Simulation summary

* In<sub>2</sub>O<sub>6</sub>Sr<sub>3</sub> (I4/mmm): DFT (r2SCAN) magnetic moment 0.00 Bohr magnetons per atom
* Bi<sub>2</sub>FeO<sub>6</sub> (P321): hybrid DFT (HSE06) calculated E<sub>g</sub>^dir 0.85 eV
* chalcopyrite BeP<sub>2</sub>Sn: HSE06 with spin-orbit coupling where it matters, averaged at 300 K, over all directions ⟨m<sub>h</sub>*⟩ (HSE06) 0.40 m_0
* CGaHf<sub>3</sub> (Pm-3m): DFT (r2SCAN) shear modulus 81 GPa, Young's modulus E 208 GPa
* AlIr<sub>3</sub>Y<sub>2</sub> (R-3m), neutral Y vacancy (VY), Y-rich: DFT (r2SCAN) energy of formation 2.80 eV
* Mg<sub>5</sub>Rh<sub>3</sub> (P4/mmm): r2SCAN+rVV10 shear modulus 48 GPa, Young's modulus E 121 GPa
* KTlO (C2/m): DD-r2SCANH with spin-orbit coupling smallest vertical gap relative to the band gap E<sub>g</sub>, both from DD-r2SCANH 0.66 eV
* Ca<sub>3</sub>F<sub>2</sub>O<sub>12</sub>Ta<sub>4</sub> (R-3m): hybrid DFT (HSE06) calculated E<sub>g</sub>^dir 5.37 eV
* GeHg<sub>2</sub>O<sub>4</sub> (Pnma): DFT (r2SCAN) magnetic moment 0.00 Bohr magnetons per atom
* Cu2CdSiS4 (Pmn21): r2SCAN+rVV10 weighted surface energy γ̄ (Wulff shape) 0.548 J/m^2, E<sub>f</sub> of a 5 nm nanoparticle -0.549 eV atom⁻¹
* Pt<sub>2</sub>SnTe<sub>3</sub> (P-3m1): r2SCAN+rVV10 formation enthalpy -0.43 eV atom⁻¹
* BNiTa<sub>4</sub> (P4/mcc), (101) slab, no spin: DFT (r2SCAN) WF 4.04 eV
* B<sub>16</sub>FeW<sub>15</sub> (C2): DFT (r2SCAN) formation enthalpy -0.35 eV atom⁻¹
* Ba<sub>3</sub>O<sub>9</sub>Sb<sub>2</sub>Sr (P-1), (012) slab: DFT (r2SCAN) surface energy 1.03 J/m^2
* In<sub>6</sub>MoO<sub>12</sub> (R-3), interstitial Cl atom (Cl<sub>i</sub>): the study of a defect (r2SCAN, against HSE06's band edges) defect formation energy for a midgap Fermi level, minimized over the allowed atomic chemical potentials 4.14 eV, E<sub>f</sub>(Cl_i) at E<sub>F</sub> = E<sub>VBM</sub> + E<sub>g</sub>/2 with μ_Cl at its elemental value 2.94 eV
* BiCa<sub>2</sub>O<sub>6</sub>Sc (P2<sub>1</sub>/c): DFT (r2SCAN) formation enthalpy -2.68 eV atom⁻¹